DFT results

| Compound | Space group | System | Theory | Remark | Result |
|---|---|---|---|---|---|
| cubic Sc$_{2}$O$_{3}$ | Ia-3 | titanium hopping between interstitial positions, path: the lowest for long-range travel, charge +2 | DFT-PBEsol | not checked against measurements | activation energy for migration 2.16 eV; migration volume ΔV$_{m}$ = ∂E$_{m}$/∂P 2.3 Å^3 |
| WC | P-6m2 | Rh migration by the interstitial mechanism | PBEsol on r2SCAN geometries | not checked against measurements | migration energy in the (001) plane 0.92 eV; upper limit on the migration energy for diffusion in all three dimensions 3.77 eV; solution energy at the highest saddle point, relative to bulk Rh 11.59 eV |